Computed values

single Ru atom adsorbed on the Cu(100) surface at 1/4 ML S coverage; RPBE (remark: the same calculation in r2SCAN+rVV10 missed its lab check on metal adatoms; functionals disagree on its spin; the added element's arrangement is assumed); E_ad, free-atom reference (negative for exothermic adsorption): -3.761 eV